First-principles data

According to r²SCAN+rVV10, ZrCl4 adsorbed on a full inhibitor layer of (dimethylamino)trimethylsilane (bound by SiMe3(NMe2) + H* → SiC3H9* + C2H7N; 2.5 per nm²), less one molecule per cell, on amorphous HfO2 with 6.7×10¹⁴ OH/cm² (1.19 nm² cell) (remark: one patch of a glass that a learned potential made) has a d_min(Cl_molecule–Hf_surface) of 2.64 Å, a d_min(Zr_molecule–O_surface) of 2.17 Å, a z(Zr, precursor) − z(top heavy atom, undisturbed layer) of -2.5 Å and a Bader net charge of the adsorbate of -0.13 e.